Calculated properties

crystal  space group  system  functional  remark  result
AlN  -  Hf diffusing interstitially, 4+ charge state  r²SCAN  In r2SCAN a form with the displaced host atom further from the guest, or the host further rearranged, lies up to 0.6 eV below the lowest compact form; this method missed its lab check  migration energy within the (0 0 1) plane 1.80 eV
MgO  -  Zn diffusing interstitially, neutral charge state  CCSD(T) embedded in RPA+  this method missed its lab check  energy barrier for migration in three dimensions 0.96 eV
polar orthorhombic HfO2  Pca21  Pd diffusing interstitially, neutral charge state  r²SCAN  -  migration energy barrier along the [0 0 1] direction 0.95 eV; two-dimensional migration barrier ΔE_m in the (0 1 0) plane (upper limit) 1.13 eV; E_m (3D, upper bound) 2.29 eV
zinc-blende ZnS  -  Sb diffusing interstitially, 1+ charge state  CCSD(T) embedded in RPA+  this method missed its lab check  energy barrier for migration in three dimensions 0.77 eV
3C-SiC  F-43m  Au diffusing interstitially, 1+ charge state  HSE06  -  3D migration energy barrier E_m 1.85 eV
ZnSe  -  Cl diffusing interstitially, 1- charge state  r²SCAN  -  3D migration energy barrier E_m 0.90 eV
Ag3PS4  P-43n  Ag diffusing interstitially, ion charge: 1, path: the easiest  r2SCAN on a learned potential's paths  -  barrier height for migration 0.13 eV
Si3N4  -  Li migration by the interstitial mechanism, β-phase, charge +1  HSE06  this method missed its lab check  diffusion barrier along [0 0 1] 0.03 eV
β-Ga2O3  C2/m  diffusion of the Zn(Ga)-Va(Ga) complex, 4- charge state  r²SCAN  The guest and the vacancy have formal charges of one sign, so they may repel, and be kept together only by the definition  migration energy barrier along the [0 0 1] direction 2.06 eV; max. E_TS over solute jumps 1.14 eV; two-dimensional migration barrier ΔE_m in the (1 0 0) plane (upper limit) 2.26 eV; E_m (3D, upper bound) 2.28 eV
scheelite-type BaMoO4  I41/a  Ba migration by the interstitial mechanism, charge: 2, path: the easiest  r2SCAN on a learned potential's paths  -  barrier height for migration 0.12 eV
rutile GeO2  -  Al diffusing interstitially, 3+ charge state  RPA+ on r2SCAN's orbitals  this method missed its lab check  diffusion barrier along [0 0 1] 0.54 eV
Y2O3  -  Ti migration by the interstitial mechanism, bixbyite, charge +4  RPA+ on r2SCAN's orbitals  r2SCAN's barrier changed by -0.51 eV from the smaller supercell to the larger, so it may not be converged in the cell's size; this method missed its lab check  energy barrier for migration in three dimensions 1.86 eV
wurtzite BeO  P63mc  F diffusing interstitially, 1- charge state  r²SCAN  -  migration barrier within the (0 0 1) plane 0.53 eV; E_m (3D, upper bound) 1.15 eV
Os4Al13  C2/m  Al diffusion via vacancies, path: the easiest  r2SCAN on a learned potential's paths  -  barrier height for migration 0.30 eV
bulk 2H-WS2  -  Cl diffusing interstitially, 1- charge state  r²SCAN  r2SCAN's barrier changed by -0.32 eV from the smaller supercell to the larger, so it may not be converged in the cell's size; this method missed its lab check  migration energy within the (0 0 1) plane 1.39 eV
AgAl3As2Te2  P-4m2  Ag diffusion via vacancies, ion charge: 1, path: the easiest  HSE06 on a learned potential's paths  -  barrier height for migration 0.42 eV
ordered zinc-blende SiGe  -  Zn diffusing interstitially, 2+ charge state  HSE06  -  energy barrier for migration in three dimensions 0.39 eV
GaN  -  Mo migration by the interstitial mechanism, wurtzite, charge +3, unpaired electrons: 3  RPA+ on r2SCAN's orbitals  If the spin changes on the way, to 1 unpaired electrons, the barrier in r2SCAN could be as low as 1.70 eV; If the spin changes on the way, to 1 unpaired electrons, the barrier in HSE06 could be as low as 1.93 eV; r2SCAN's gap at that k-point is only 0.48 eV in one structure, and the RPA is unsure at small gaps; this method missed its lab check  migration energy within the (0 0 1) plane 2.08 eV
ZnO  -  Ar migration by the interstitial mechanism, wurtzite, charge 0  CCSD(T) embedded in RPA+  this method missed its lab check  migration energy within the (0 0 1) plane 0.72 eV
Ba5SrO6  C2/m  Ba migration by the interstitial mechanism, charge: 2, path: the easiest  r2SCAN on a learned potential's paths  -  barrier height for migration 0.60 eV
tetragonal SrTiO3  -  Cu diffusing interstitially, 2+ charge state, unpaired electrons: 1  r²SCAN  this method missed its lab check  energy barrier for migration in three dimensions 1.81 eV
rutile SnO2  -  Na diffusing interstitially, 1+ charge state  HSE06  this method missed its lab check  diffusion barrier along [0 0 1] 0.24 eV
anatase TiO2  -  diffusion of the Al(Ti)-Va(Ti) complex, 5- charge state  r²SCAN  The guest and the vacancy have formal charges of one sign, so they may repel, and be kept together only by the definition; this method missed its lab check  migration energy within the (1 0 -1) plane 2.32 eV
monazite-type SrCrO4  -  Sr diffusion via vacancies, ion charge: 2, path: the easiest  r2SCAN on a learned potential's paths  -  barrier height for migration 1.89 eV
GaAs  -  P diffusing interstitially, 1+ charge state  r²SCAN  -  3D migration energy barrier E_m 0.65 eV
C  -  Hf migration by the interstitial mechanism, diamond-cubic, charge +1, unpaired electrons: 1  r²SCAN  In r2SCAN a form with the displaced host atom further from the guest, or the host further rearranged, lies up to 1.2 eV below the lowest compact form  energy barrier for migration in three dimensions 2.49 eV
W  Im-3m  B migration by the interstitial mechanism, bcc  r²SCAN  -  3D migration energy barrier E_m 1.74 eV
bixbyite In2O3  -  Br diffusing interstitially, 1- charge state  r²SCAN  In r2SCAN a form with the displaced host atom further from the guest, or the host further rearranged, lies up to 0.3 eV below the lowest compact form; this method missed its lab check  energy barrier for migration in three dimensions 1.73 eV
Al2O3  -  Ge migration by the interstitial mechanism, corundum, charge 0  RPA+ on HSE06's orbitals  this method missed its lab check  migration energy within the (0 0 1) plane 2.05 eV
bixbyite Sc2O3  -  Ni diffusing interstitially, 2+ charge state, unpaired electrons: 2  RPA+ on r2SCAN's orbitals  this method missed its lab check  energy barrier for migration in three dimensions 1.83 eV
rock-salt BaS  -  S diffusion via vacancies, 2+ charge state  CCSD(T) embedded in RPA+  not checked against measurements  migration barrier for a nearest-neighbor hop of 4.54 Å 1.64 eV
AlAs  -  Li migration by the interstitial mechanism, zinc-blende, charge +1  RPA+ on HSE06's orbitals  -  energy barrier for migration in three dimensions 0.69 eV